gas-phase ligand exchange Cu(iPr-amd) + SiH2I2 → CuI + SiH2IN(C(CH3)(NCH(CH3)2))(CH(CH3)2), iPr-amd: N,N'-diisopropylacetamidinate by ωB97X-D3(BJ) -> length of the reacting Cu–N bond in the first reactant 2.02 Å, Mayer's bond order for the reacting copper-nitrogen bond in the first-listed reactant 0.97, Hirshfeld charge of Cu in the first reactant 0.36 e, bond distance d(Si–I) (reactant 2, reacting bond) 2.41 Å, Mayer bond order of the second reactant's reacting silicon–iodine bond 1.18, Hirshfeld charge on Si in the second reactant 0.24 e